With GGA-PBEsol, we obtain for Au_{Zn} (5-fold site) in Ga₄Zn₃PtSr₂ in C222, orthorhombic (1 in 9) a substitutional energy of -0.70 eV.
With MACE-MPA-0 (machine-learned potential), we obtain for Mo₂WV₂ in R-3m, rhombohedral a G_Hill of 93.26 GPa, a VRH Young's modulus of 252.0 GPa, an elastic modulus C11 of 391.0 GPa, an elastic modulus C12 of 207.0 GPa, an elastic modulus C13 of 236.7 GPa and an elastic modulus C33 of 397.9 GPa.
With MACE-MPA-0 (machine-learned potential), we obtain for Zn_{Co} in CoTaZrSi₂ in I-4m2, tetragonal (1 in 5) a substitutional energy of 0.64 eV.
Calculations on a (010)-oriented surface of AlPt₄Sc₂Ge in Amm2, orthorhombic (7.0 Å film) with r2SCAN+SOC yield a work function of 3.92 eV.